HSE06 run on double perovskite caesium silver antimony chloride (Fm-3m) finished: computed least direct gap = 3.29 eV, density = 3.74 g/cm³, energy above competing phases = 2 meV/atom
r²SCAN run on V3Fe5H (P4/mmm) finished: spin polarisation of the current = -3 %, lowest plasma frequency of any direction = 2.31 eV, highest plasma frequency of any direction = 4.09 eV, resistivity times mean free path = 13.0 10⁻¹⁶ Ω m², resistivity times mean free path, along the best axis = 10.1 10⁻¹⁶ Ω m², resistivity times mean free path, along the worst axis = 30.6 10⁻¹⁶ Ω m²
r2SCAN+rVV10 run on BaPb4S5 (R-3m) finished: energy of formation = -1.01 eV/atom
r2SCAN+rVV10 run on LuMgPb (I4/mmm) finished: net moment = 0.00 μB/atom
a calculation of effective masses (r2SCAN on HSE06+D3's structure, without spin-orbit coupling) run on ordered W0.5Mo0.5Te2 (P-6m2) finished: hole mass in the lightest direction = 0.54 mₑ, hole mass in the heaviest direction = 4.23 mₑ, holes' distance to the next band at their edge = 0.22 eV, electrons' least distance to the next band, among the states near their edge = 0.51 eV, holes' least distance to the next band, among the states near their edge = 0.14 eV
r2SCAN+rVV10 with independent particles and HSE06's gap, at 589 nm run on Ca2CuPBr2 (P63/mmc) finished: birefringence at 589 nm, if that lies below the direct gap = 0.447, refractive index at 589 nm, if that lies below the direct gap = 2.58
PBE run on KSbS2 (C2/c) finished: electron mass in the lightest direction = 0.44 mₑ, electron mass in the heaviest direction = 4.08 mₑ, density-of-states mass of the electrons = 1.50 mₑ, electrons' distance to the next band at their edge = 0.11 eV, electrons' least distance to the next band, among the states near their edge = 0.00 eV, hole mass in the lightest direction = 1.04 mₑ
HSE06 run on Ba2CdAs2 (Cmc21) finished: computed band gap = 1.02 eV
HSE06 run on Rb2Pd(CN)4 (P-1) finished: energy of formation = -0.15 eV/atom
r2SCAN+rVV10 run on SrGeH6 (R-3m) finished: volume = 10.1 Å³/atom
PBE run on Ca2HgBr6 (P-31m) finished: volume = 32.4 Å³/atom
r²SCAN run on Lu2(CN2)3 (R-3c) finished: computed band gap = 4.51 eV